Simulation summary

We ran r2SCAN on PtAg2Au (space group P4/mmm) (remark: doubtful: the cell and its end members may not have kept one structure) and found that its energy of mixing ΔE_mix (reference states: PtAg3 and PtAu3, both in space group Pm-3m) is -43.17 meV atom⁻¹.